Within RPBE//r2SCAN+rVV10, the reaction O-Fe(iPr-amd)* + H2O + H2O → O-Fe(OH)* + HiPr-amd + H2O (co-reactant's ligand exchange; following O-H* + Fe(iPr-amd)2 → O-Fe(iPr-amd)* + HiPr-amd; the grafted Fe is bonded to one O and one OH of the surface; iPr-amd = N,N'-diisopropylacetamidinato) on α-cristobalite SiO$_2$(101) with 4.9 single Si-OH groups per nm² (A = 1.63 nm² per surface cell) (remark: r2SCAN+rVV10 missed its lab check on barriers) is found to have an activation energy from the adsorbed state of 0.24 eV, a transition-state energy relative to the separated reactants of -0.36 eV, a reverse activation energy from the adsorbed products of 0.38 eV and a maximum uphill energy along the full pathway through desorption, from any state to any later one of 0.48 eV.
Within r2SCAN+rVV10, the etch step (*Ge)2(*GeH)GeH + HCl(g) → (*Ge)2GeHCl + *GeH2 (HCl breaking the Ge-Ge dimer bond) on (2×1) Ge(100) with one hydrogen atom chemisorbed on each atom of the surface dimers (simulation cell of 1.28 nm²) (remark: this method missed its lab check on barriers; a lower path may exist) is found to have an activation energy from the adsorbed state of 1.40 eV and an effective barrier (largest energy rise from an earlier to a later state along the pathway) of 1.40 eV.